1. ordered In2Sb0.5P0.5Bi in I-4: DFT (PBEsol) shear modulus (Hill average) 18.91 GPa, Young's modulus (Hill average) 49.53 GPa, highest zone-centre vibration of the computed cell 288.7 cm⁻¹, energy of mixing from In2SbBi and In2PBi in the I-42d structure 6.347 meV/atom, Poisson's ratio (Hill average) 0.310, longitudinal speed of sound in a polycrystal 3.278 km/s
2. BaAuZn2Si in I4mm: PET-OMat-S (machine-learned potential) shear modulus (Hill average) 25.24 GPa, Young's modulus (Hill average) 66.06 GPa, elastic constant C11 90.51 GPa, elastic constant C12 31.98 GPa, elastic constant C13 46.71 GPa, elastic constant C33 87.42 GPa
3. V2GaC in R-3m: PET-OMat-S (machine-learned potential) shear modulus (Hill average) 78.91 GPa, Young's modulus (Hill average) 200.6 GPa, energy relative to the R3m structure 41.32 meV/atom, Poisson's ratio (Hill average) 0.271, longitudinal speed of sound in a polycrystal 6.332 km/s, transverse speed of sound in a polycrystal 3.549 km/s
4. ordered In0.5Ga0.5As0.25Sb0.25P0.5 in Pm: PET-OMat-S (machine-learned potential) shear modulus (Hill average) 31.10 GPa, Young's modulus (Hill average) 78.37 GPa, highest zone-centre vibration of the computed cell 333.5 cm⁻¹, energy of mixing from In2Ga2AsSb3 and In2Ga2AsP3 in the Pm structure 8.477 meV/atom, Poisson's ratio (Hill average) 0.260, Vickers hardness (empirical estimate) 4.696 GPa
5. Li2BaCaSb2 in P-3m1: PET-OMat-S (machine-learned potential) shear modulus (Hill average) 25.79 GPa, Young's modulus (Hill average) 61.29 GPa, elastic constant C11 71.98 GPa, elastic constant C12 14.39 GPa, elastic constant C13 16.20 GPa, elastic constant C33 58.41 GPa
6. HfSeTe in F-43m: DFT (PBEsol) shear modulus (Hill average) 20.10 GPa, Young's modulus (Hill average) 50.92 GPa, elastic constant C11 58.51 GPa, elastic constant C12 25.27 GPa, elastic constant C44 22.83 GPa, Poisson's ratio (Hill average) 0.267
7. ZnCd2Al3Bi3S3 in Cm: DFT (PBEsol) shear modulus (Hill average) 20.07 GPa, Young's modulus (Hill average) 52.90 GPa, Poisson's ratio (Hill average) 0.318, longitudinal speed of sound in a polycrystal 3.675 km/s, transverse speed of sound in a polycrystal 1.898 km/s, elastic Debye temperature 210.4 K
8. Hf3Zr2S6Se4 in P3m1: rVV10 shear modulus (Hill average) 24.02 GPa, Young's modulus (Hill average) 59.51 GPa, elastic constant C11 125.7 GPa, elastic constant C12 26.22 GPa, elastic constant C13 11.20 GPa
9. TiNb2Rh3 in P4/mmm: SevenNet-l3i5 (machine-learned potential) shear modulus (Hill average) 38.50 GPa, Young's modulus (Hill average) 109.2 GPa, elastic constant C11 249.1 GPa, elastic constant C12 192.8 GPa, elastic constant C13 213.9 GPa, elastic constant C33 280.6 GPa
10. Cu2MgGeTe4 in I-4: DFT (PBEsol) shear modulus (Hill average) 19.00 GPa, Young's modulus (Hill average) 50.68 GPa, elastic constant C11 66.97 GPa, elastic constant C12 42.26 GPa, elastic constant C13 42.57 GPa, elastic constant C33 68.10 GPa
11. RuCd2 in P4/mmm: hybrid DFT (HSE06) shear modulus (Hill average) 40.05 GPa, Young's modulus (Hill average) 104.7 GPa, elastic constant C11 169.0 GPa, elastic constant C12 17.35 GPa, elastic constant C13 71.90 GPa, elastic constant C33 165.2 GPa
12. TiCuZnGe in Pmmm: PET-OMAD-S (machine-learned potential) shear modulus (Hill average) 61.61 GPa, Young's modulus (Hill average) 158.1 GPa, Poisson's ratio (Hill average) 0.283, longitudinal speed of sound in a polycrystal 5.219 km/s, transverse speed of sound in a polycrystal 2.871 km/s, elastic Debye temperature 396.7 K
13. HfFeCoGa in F-43m: PET-OMat-S (machine-learned potential) shear modulus (Hill average) 98.03 GPa, Young's modulus (Hill average) 247.0 GPa, elastic constant C11 304.0 GPa, elastic constant C12 105.3 GPa, elastic constant C44 97.14 GPa, Poisson's ratio (Hill average) 0.260
14. Co6Zn3SiGe2 in Cmmm: MACE-MPA-0 (machine-learned potential) shear modulus (Hill average) 71.41 GPa, Young's modulus (Hill average) 189.7 GPa, highest zone-centre vibration of the computed cell 314.2 cm⁻¹, energy of mixing from Co2ZnSi and Co2ZnGe in the P4/mmm structure 7.010 meV/atom, Poisson's ratio (Hill average) 0.328, longitudinal speed of sound in a polycrystal 5.703 km/s
15. Ga4P2AsSb in Pmm2: PET-MAD-S 1.6 (machine-learned potential) shear modulus (Hill average) 41.13 GPa, Young's modulus (Hill average) 102.0 GPa, Poisson's ratio (Hill average) 0.240, Vickers hardness (empirical estimate) 6.211 GPa, longitudinal speed of sound in a polycrystal 4.961 km/s, transverse speed of sound in a polycrystal 2.903 km/s
16. ordered Ga0.25Al0.75P0.75Sb0.25 in Amm2: DFT (PBEsol) shear modulus (Hill average) 40.80 GPa, Young's modulus (Hill average) 103.3 GPa, highest zone-centre vibration of the computed cell 427.8 cm⁻¹, Poisson's ratio (Hill average) 0.266, Vickers hardness (empirical estimate) 6.160 GPa, longitudinal speed of sound in a polycrystal 6.145 km/s
17. RhPS in P213: DFT (r2SCAN) shear modulus (Hill average) 116.2 GPa, Young's modulus (Hill average) 284.8 GPa, elastic constant C11 386.0 GPa, elastic constant C12 66.41 GPa, elastic constant C44 93.71 GPa
18. CsYSSe in R3m: PET-OMAD-S (machine-learned potential) shear modulus (Hill average) 25.31 GPa, Young's modulus (Hill average) 62.94 GPa, elastic constant C11 72.53 GPa, elastic constant C12 24.24 GPa, elastic constant C13 21.78 GPa, elastic constant C33 88.56 GPa
19. MgGdPtGe2 in I-4m2: PET-OMat-S (machine-learned potential) shear modulus (Hill average) 42.93 GPa, Young's modulus (Hill average) 111.2 GPa, elastic constant C11 139.0 GPa, elastic constant C12 55.40 GPa, elastic constant C13 69.56 GPa, elastic constant C33 149.2 GPa
20. Na2LiInBr6 in R3: PET-MAD-S 1.6 (machine-learned potential) shear modulus (Hill average) 7.65 GPa, Young's modulus (Hill average) 19.17 GPa, elastic constant C11 32.38 GPa, elastic constant C12 11.08 GPa, elastic constant C13 5.55 GPa, elastic constant C33 16.29 GPa
21. ordered Mg0.25Cd0.75Se0.25Te0.75 in P3m1: PET-MAD-S 1.6 (machine-learned potential) shear modulus (Hill average) 10.96 GPa, Young's modulus (Hill average) 30.05 GPa, elastic constant C11 53.74 GPa, elastic constant C12 32.21 GPa, elastic constant C13 27.88 GPa, elastic constant C33 64.59 GPa
22. K2Ca2BiAs in P4mm: SevenNet-0 (machine-learned potential) shear modulus (Hill average) 7.20 GPa, Young's modulus (Hill average) 19.22 GPa, elastic constant C11 29.35 GPa, elastic constant C12 13.89 GPa, elastic constant C13 14.78 GPa, elastic constant C33 29.07 GPa
23. ordered HgTe0.75Se0.25 in P-43m: Stillinger-Weber (force field) shear modulus (Hill average) 15.23 GPa, Young's modulus (Hill average) 41.01 GPa, highest zone-centre vibration of the computed cell 198.0 cm⁻¹, energy of mixing from HgTe and HgSe in the F-43m structure 5.745 meV/atom, Poisson's ratio (Hill average) 0.346, longitudinal speed of sound in a polycrystal 2.820 km/s
24. HgZn2Te3 in C2221: Stillinger-Weber (force field) shear modulus (Hill average) 18.28 GPa, Young's modulus (Hill average) 48.86 GPa, Poisson's ratio (Hill average) 0.337, longitudinal speed of sound in a polycrystal 3.359 km/s, transverse speed of sound in a polycrystal 1.667 km/s, elastic Debye temperature 179.2 K